Calculated properties

(CH3)3CNH2 adsorbed on the (111) face of iridium with an existing adlayer of 1.9 EtCp/nm², simulation cell of 1.61 nm² in the surface plane; optB88-vdW//rev-vdW-DF2 (remark: the same calculation in rev-vdW-DF2 missed its lab check on clean surfaces; the clean surface's cell may differ in width); E_ads − E_ads(clean surface), positive if weaker: 0.15 eV